Compound; Symmetry; Case; Functional; Remark; Result
La2MgGeO6; C2/m; -; GGA-PBEsol; without LO-TO splitting; highest-frequency Γ mode without LO–TO splitting 705 cm⁻¹
VInF3; Pm-3m; -; r²SCAN; -; volume per atom 14.6 Å^3/atom
HfSnSSe3; P3m1; -; SCAN; -; me* 0.40 m₀
NaSe; Immm; -; r²SCAN; -; "DOS within ~0.2 eV of EF 0.323 states/eV per atom; average band velocity magnitude at EF 6.707 10⁵ m/s"
TiZrSi2; P21/m; -; GGA-PBEsol; -; "lowest ω_opt(Γ) (< 0 if imaginary) 160.5 cm⁻¹; electron-phonon coupling parameter 0.132; electron MFP at 300 K 15.06 nm"
Be3HgS2Se2; Pmm2; -0.8% biaxial strain parallel to (001); LDA; -; theoretical band gap 1.42 eV
Zn3Hg2S5; R3m; -; r²SCAN; -; mh* (harmonic average over directions) 0.378 m₀
Nb3ZrTi2N6; P4/mmm; -; HSE; -; DOS within ~0.4 eV of EF 0.365 states/eV per atom
Zn2Ni3CoSc6; I4mm; +1.6% biaxial strain parallel to (001); GGA-PBEsol; -; lowest ω_opt(Γ) (< 0 if imaginary) 71.60 cm⁻¹
ZrTaMoSi6; P2; -; GGA-PBEsol; -; elastic Debye temperature θD 611.8 K
Co2MoNb2Ta; Fmm2; -; SevenNet-l3i5 (machine-learned potential); -; ΔEf -0.19 eV atom⁻¹
BSeF; R3m; -; rev-vdW-DF2; -; "C33 28.84 GPa; C44 6.57 GPa; νH 0.208"